Simulation summary

SnGeSi [P3m1] by PET-OMAD-S (machine-learned potential) → V/N 25 Å^3/atom
AlB$_{5}$N$_{6}$ [P$\bar{6}$2m], +3% uniaxial deformation along [1$\bar{1}$00] by GFN1-xTB (tight binding) → V/N 10 Å^3/atom